Simulation summary

Calculations on hexagonal AsHf4N2Sn (P-6m2) with PET-OMat-S (machine-learned potential) yield a ΔH_f of -1.19 eV/atom. Calculations on trigonal C2Nb3P2Ti (P3m1) with r²SCAN+SOC (remark: doubtful: it includes the strain energy of another functional's geometry) yield a ΔH_f of -1.01 eV/atom.